Calculated properties

We ran DFT-PBEsol on Ca3NiTiO6 (R-3c) and found that its maximum site-projected spin moment is 1.453 μB. When a 2D form of 2H-gallium(II) sulfide (2 layers) is calculated with r2SCAN+D3(BJ), the cleaving energy is 0.28 J/m^2. We ran DFT-r2SCAN on Pt7Au (Fm-3m) (remark: doubtful) and found that its mixing enthalpy (reference states: Pt and Au, both in space group Fm-3m) is 24.70 meV per atom. We ran WC on Ti_Nb (site 2 of 2) in lanthanum yttrium niobium oxide LaYNb2O8 (C2) (1 in 4) and found that its cell spin magnetic moment is 0.938 μB and its maximum site-projected spin moment is 0.146 μB. When the (100) surface of Li2AgSb (Cmcm) (4.0 Å film) is calculated with HSE06@PBE (remark: doubtful: the step to a band edge, which was taken from another method's bands, may not hold here), the calculated min. direct gap is 0.670 eV. We ran DFT-PBE on neutral Si_W (next to 1 Ge and 9 Si) in W2MoGeSi5 (Cm) (27-atom cell) and found that its average outward displacement of the defect's nearest neighbors is 0.035 angstrom and its maximum atomic displacement in the host lattice is 0.202 angstrom. We ran DFT-PBEsol on the (010) facet of Al4P3As (Cm) (5.9 Å film) and found that its calculated electronic band gap is 0.30 eV. When a 2D form of 1T-chromium ditelluride (2 layers) is calculated with vdW-DF, the N(E) within ~0.2 eV of E_F is 0.572 states/eV per atom, the spin polarization around the Fermi energy is 44.50 % and the maximum site-projected spin moment is 2.738 μB. We ran MACE-MPA-0 (machine-learned potential) on the (10-11) surface of ilmenite-type LiNbO3 (R-3) (17.3 Å film) and found that its surface formation energy is 0.67 J/m^2. When a 2D form of InGaSSe (Cm) (2 layers) is calculated with vdW-DF2 (remark: doubtful), the EA is 4.57 eV. We ran DFT-PBEsol on TiSi2O6 (C2) and found that its volume per atom is 14.8 Å^3/atom. When neutral V_Ni (4-fold site) in trinickel tetrasulfide (I4_1/amd) (28-atom cell) is calculated with DFT (LDA), the N(E) within ~0.4 eV of E_F is 0.598 states/eV per atom. We ran DFT-PBEsol on the (100) facet of intermetallic Y2Ni2Al (Immm) (8.3 Å film) and found that its average nearest-neighbor distance ⟨d_NN⟩ is 2.563 angstrom, its slab thickness between the outermost nuclei is 6.243 angstrom and its separation of the closest pair of atoms is 2.376 angstrom. When AuAlC2N4 (C2/m) is calculated with DFT-PBE, the lattice parameter a is 9.773 angstrom, the b is 3.162 angstrom, the unit-cell parameter c is 6.399 angstrom and the β (conventional cell) is 93.78 degrees. When SnGeSeS3 (Pm) is calculated with PBE+D3(BJ), the Se–neighbour distance averaged over the 3 closest atoms is 2.595 angstrom and the S–neighbour distance averaged over the 3 closest atoms is 2.519 angstrom. We ran PBE+D3(BJ) on the (001) surface of tetragonal LaC2 (I4/mmm) (9.8 Å film) and found that its E_vac − E_F is 4.08 eV.